Computed values

Formula	Symmetry	Case	Method	Remark	Surface energy [J m-2]	observed
NiSi	Pmmn	(0 1 0) slab, 6.6 Å film	PBEsol	-	1.93	-
hexagonal Y2O2S	P-3m1	(11-20) slab, 7.6 Å film	PBE	-	1.12	-
hcp Cd	-	(10-10) slab, 12.7 Å film	CHGNet 0.3.0 (machine-learned potential)	-	0.20	Cd (phase not stated): mean surface energy 0.675 J/m² (563 to 573 K)
CrAu4	I4/m	(1 1 0) slab, 13.8 Å film	PW91	doubtful: it includes the strain energy of another functional's geometry	0.99	-
AlGa2B3N6	Cm	(0 1 0) slab, 4.3 Å film	r2SCAN	-	1.47	-
NbP	I41md	(110) surface, 4.7 Å film	LDA	doubtful: it includes the strain energy of another functional's geometry	2.44	-
Ga3AsSb2	P3m1	(11-20) slab, 8.5 Å film	PBE	doubtful: it includes the strain energy of another functional's geometry	0.44	-
ordered NiGe0.5Si0.5	Pmn2_1	(1 0 0) slab, 5.0 Å film	SevenNet-0 (machine-learned potential)	-	1.27	-